DFT results

Compound, Space group, Theory, Result
Ni6Zn5In, Immm, r²SCAN, field gradient Vzz (In) -4.65 ×10²¹ V/m²; field gradient's asymmetry (In) 0.37; quadrupole coupling size (In) 86.8 MHz; highest NQR line (In) 14.3 MHz
BiSc8S4, I4/m, r²SCAN, field gradient Vzz (Bi) -31.0 ×10²¹ V/m²; field gradient's asymmetry (Bi) 0.00; quadrupole coupling size (Bi) 316 MHz; highest NQR line (Bi) 52.7 MHz; field gradient Vzz (S) 1.01 ×10²¹ V/m²; field gradient's asymmetry (S) 0.27
TlNiInCl6, P312, r2SCAN+U+rVV10, field gradient Vzz (Tl) -6.82 ×10²¹ V/m²; field gradient's asymmetry (Tl) 0.00; field gradient Vzz (Ni) 0.24 ×10²¹ V/m²; field gradient's asymmetry (Ni) 0.00; quadrupole coupling size (Ni) 0.942 MHz; highest NQR line (Ni) 0.471 MHz
Y3TeSe2, P-3m1, r2SCAN+rVV10, field gradient Vzz (Te) 5.00 ×10²¹ V/m²; field gradient's asymmetry (Te) 0.00; field gradient Vzz (Se) -1.48 ×10²¹ V/m²; field gradient's asymmetry (Se) 0.00
TaPd5Zn, P4/mmm, r²SCAN, field gradient Vzz (Ta) -6.76 ×10²¹ V/m²; field gradient's asymmetry (Ta) 0.00; quadrupole coupling size (Ta) 518 MHz; highest NQR line (Ta) 111 MHz; field gradient Vzz (Zn) -1.46 ×10²¹ V/m²; field gradient's asymmetry (Zn) 0.00
YZn2, Imma, r²SCAN, field gradient Vzz (Y) -3.64 ×10²¹ V/m²; field gradient's asymmetry (Y) 0.83; field gradient Vzz (Zn) 5.00 ×10²¹ V/m²; field gradient's asymmetry (Zn) 0.04; quadrupole coupling size (Zn) 14.7 MHz; highest NQR line (Zn) 4.42 MHz
Cr2VTe6, C2/m, r2SCAN+rVV10, field gradient Vzz (Cr) 1.01 ×10²¹ V/m²; field gradient's asymmetry (Cr) 0.75; quadrupole coupling size (Cr) 3.68 MHz; highest NQR line (Cr) 2.00 MHz; field gradient Vzz (V) -1.82 ×10²¹ V/m²; field gradient's asymmetry (V) 0.19
VCrAlC, P-6m2, r²SCAN, field gradient Vzz (V) 1.95 ×10²¹ V/m²; field gradient's asymmetry (V) 0.20; quadrupole coupling size (V) 2.46 MHz; highest NQR line (V) 0.524 MHz; field gradient Vzz (Cr) -0.91 ×10²¹ V/m²; field gradient's asymmetry (Cr) 0.35